Crystal, Symmetry, System, Method, Remark, Result
monoclinic HfO2, P21/c, "Al on Hf's site next to Al on Hf's site, charge -1, spin 1/2, about C1 symmetry, nucleus: Al with 4 O at 1.84 to 1.88 Å, part of the defect, 2.62 Å from the atom with the most spin", HSE06, this charge is never the stable one; the isotropic part lacks core polarization, smallest-magnitude principal value of the ²⁷Al hyperfine tensor -12.2 MHz; ²⁷Al principal hyperfine constant Aii (middle in magnitude) -13.0 MHz; aluminum-27 A-tensor principal value with the largest magnitude -13.4 MHz
non-crystalline InGaZnO4, -, "In atom (neighbours O at 2.07, 2.16, 2.18 and 2.31 Å; nearest metal Ga at 2.85 Å; 5.14 Å from the defect) with the most spin in its sphere at an O vacancy holding one H (charge 0; as H on metal; the missing O was bonded to 1 In, 1 Ga and 2 Zn; nearest metals Zn at 2.0 Å, Zn at 2.0 Å, Ga at 2.5 Å, In at 2.6 Å and Ga at 3.3 Å)", LAK on r2SCAN geometries, a learned potential made the glass; this form is never the stable one in HSE06, s-orbital spin population in the atom's PAW sphere 0.110 electrons; p spin population ρp inside the atom's PAW sphere 0.081 electrons; atomic d spin population ρd within the PAW radius 0.006 electrons
Si2Cl6 adsorbate on the NiSi(111) slab with mixed Ni–Si termination and a pre-existing Ni adlayer of 7.8 atoms/nm², -, 1.16 nm² cell, RPBE//rev-vdW-DF2, the same calculation in rev-vdW-DF2 missed its lab check on clean surfaces; an adsorbed state may be short-lived; it binds differently on the clean surface, "E_ads − E_ads(clean surface), positive if weaker 0.15 eV"
Si, -, "Au–S complex (Au_Si–S_Si), in its lowest form at each charge", DD-r2SCAN, the spin is unsure, E(1+/0) - E_VBM 0.52 eV; pressure coefficient of the (+1/0) charge transition level with respect to the valence band edge -3 meV/GPa; pressure coefficient of EC − ε(+1/0) -14 meV/GPa
adsorbed Co monomer on a pseudomorphic Cu double layer on Rh(111), -, -, transition-state theory on r2SCAN+rVV10 with PBEsol's prefactor, "not checked against measurements; the program warned about an electronic state; the slab's magnetism may be an artefact; the added element's arrangement is assumed; the prefactor is assumed, and may be tenfold off", per-path rate constant for adatom exchange with a surface atom at 25 °C 96 s⁻¹; per-path rate constant for adatom exchange with a surface atom at 100 °C 12000 s⁻¹; per-path rate constant for adatom exchange with a surface atom at 250 °C 3.1e+06 s⁻¹; per-path rate constant for adatom exchange with a surface atom at 400 °C 6.7e+07 s⁻¹
CuCl on the θ-CuAl2(101) surface terminated by Al and Cu, -, -, RPBE//rev-vdW-DF2, the same calculation in rev-vdW-DF2 missed its lab check, "adsorption energy (negative values indicate binding) -2.79 eV; formation energy, ΔE_form, using solid Cu, HCl gas and H2 gas as references -1.16 eV"
reaction Ti(N(CH3)2)3(Cp)* → Ti(N(CH3)2)3* + (Cp)* on Si-terminated C54-TiSi2(111) precovered with 13.2 H per nm², -, 1.82 nm² cell, r2SCAN+rVV10//rev-vdW-DF2, "the same calculation in rev-vdW-DF2 missed its lab check on clean surfaces' barriers; the surface itself rearranges; counts from the reactant's rearranged layer; the top may be too high, as its layer is in a higher form than the reactant's; the search may have missed a lower arrangement of the layer; may include a further rebuilding of the surface", ETS relative to the gas-phase reactant 0.73 eV
GaN, -, "B–Ca complex (B_Ga–Ca_Ga), charge 0, Cs symmetry, atom: the defect's B, with 3 N as neighbours", r²SCAN, -, "maximum eigenvalue of the atom's 3×3 on-site Hessian block (all other atoms frozen) 36.0 eV/Å²; middle eigenvalue of the on-site force-constant matrix with all other atoms held fixed 25.7 eV/Å²; on-site IFC (softest axis, other atoms fixed) 16.1 eV/Å²"
one Ca atom on suspended single-layer 1H-MoTe2 containing one Mo vacancy, -, -, r2SCAN+rVV10, not checked against measurements; leaving the opening costs more, activation energy for penetration of the sheet from its lowest-energy site 2.62 eV
N penetration TS at IrSi(011) (Si-terminated), -, "axes b < a < c, the most weakly bound atom of an adsorbed layer of 5.1 N atoms/nm² (4 per cell), with the others left on the surface, between its most stable site on the surface and that up to 2.15 Å deep", rev-vdW-DF2, "the layer reconstructs the surface, and other reconstructions may be lower; a whole plane shifted sideways, so it may depend on the slab's size; the saddle leads to a state with another adatom moved", wavenumber ν̃ of the lower of two localised N modes across the path in a static lattice 507 cm-1; vibrational wavenumber of N in the frozen host (upper of two modes normal to the path) 757 cm-1
reaction MoF5(gas) + 13/2 Si2Cl6(gas) ⟶ MoSi2(solid) + 39/4 SiCl4(gas) + 5/4 SiF4(gas), -, -, optB88-vdW//rev-vdW-DF2, "this method missed its lab check, putting depositions too far uphill", ΔEel for the reaction -6.87 eV; Gibbs free energy of reaction at 200 °C and 1 bar partial pressure of each gas -8.43 eV; Gibbs free energy of reaction at 300 °C and 1 bar partial pressure of each gas -8.71 eV; Gibbs free energy of reaction at 400 °C and 1 bar partial pressure of each gas -8.97 eV
Ta2AlC, P6_3/mmc, "vacancy-mediated vanadium diffusion, on Al's site, paired with a vacancy of Al", r²SCAN, not checked against measurements; activation energies built on it missed their lab check, "migration energy in the (001) plane 1.18 eV; highest saddle-point energy for solute jumps, relative to the most stable solute–vacancy pair 1.18 eV"
alpha-quartz SiO2, P3221, "As on Si's site next to Ga on Si's site, charge -1, spin 1/2, about C1 symmetry, nucleus: O with 1 As at 1.69 Å and 1 Ga at 1.82 Å, 1.69 Å from the atom with the most spin", r2SCAN on HSE06 geometries, this charge is never the stable one, ¹⁷O quadrupole coupling constant -8.20 MHz; local spin population from Voronoi analysis 0.032 electrons
rutile SnO2, -, "C dopant on an O site (C_O), net spin 1 μB at charge +5 and 0 μB at charge +4, in a metastable form at charge +4", DD-r2SCAN, it has rearranged away from the named sites; one charge is never the lowest (negative U); the same atoms are lower as another defect; an unsure charge correction; such values missed their lab check, emission FWHM at 0 K for electron capture in charge state +5 0.38 eV; 0 K emission peak width (FWHM) for capture of a VBM hole by the +4 charge state 0.47 eV
HfZrO4, Pc, "W on Hf's site, polar orthorhombic phase, Hf and Zr in alternate (001) planes, charge -2, spin 1, about C1 symmetry, nucleus: O with 2 Zr at 1.99 to 2.10 Å and 1 W at 2.07 Å, 2.07 Å from the atom with the most spin", HSE06, this charge is never the stable one, a_iso(¹⁷O) -1.85 MHz; A_dip(¹⁷O) (A∥ = A_iso + 2A_dip) 3.05 MHz; local spin population from Voronoi analysis 0.085 electrons; p contribution to the site's PAW-sphere spin magnetisation 0.024 electrons
"gallium zinc oxide (amorphous, 1 Ga per 5 Zn)", -, "Zn atom (bonded to 4 O; 3.33 Å from the defect) at interstitial H (charge +1; as a hydroxyl; nearest metals Zn at 2.3 Å, Zn at 2.3 Å, Zn at 2.5 Å, Zn at 2.6 Å and Zn at 2.6 Å)", HSE06 on r2SCAN geometries, such values missed their lab check; a learned potential made the glass, electric quadrupole interaction constant C_Q(⁶⁷Zn) 24.4 MHz